Calculated properties

According to LAK with a full core hole on r²SCAN geometries, an O atom (neighbours Ga at 1.83 Å (which has 4 O), Ga at 1.87 Å (4 O), In at 2.17 Å (6 O)) in InGaZnO4 in the amorphous phase (defect-free, quenched sample 7, 1 eV broadening, energy scale calibrated to ZnO's measured peak) (remark: not checked against measurements; a learned potential made the glass) has an O K-edge σ_abs at peak 1 of 3 of 0.93 Mb, a σ_abs at O K-edge peak 2 of 3 of 0.49 Mb and a maximum cross-section of the 3rd of 3 peaks in the O K-edge absorption spectrum of 0.39 Mb.